Calculated properties

ErFTe (P4/nmm)
functional: r²SCAN
formation energy: -2.63 eV/atom

Ga2AlInP4 (Cm)
functional: DSH
computed energy band gap: 1.25 eV

CuNbRu2 (P4/mmm)
functional: PBEsol
Debye temperature from elastic wave velocities: 444.0 K

Cd3HgS7Zn3 (R3m)
functional: Stillinger-Weber (force field)
remark: without LO-TO splitting
maximum zone-center phonon frequency (no LO-TO splitting): 448 cm-1

NiAs-type scandium monotelluride, -1.5% uniaxial strain along [11-20]
functional: PBEsol
lowest ω_opt(Γ) (< 0 if imaginary): 119.9 cm-1

TiCr5 (C2/m), -1.6% biaxial strain in the (010) plane
functional: TASK
near-Fermi-level density of states (DOS, window half-width ≈ 0.2 eV): 0.592 states/eV per atom

Al2Ga2In3P7 (Imm2)
functional: HSE06
average volume per atom: 22.5 Å³/atom

Al2Cu2IrPtTi2 (P-4m2)
functional: PBEsol
average volume per atom: 13.9 Å³/atom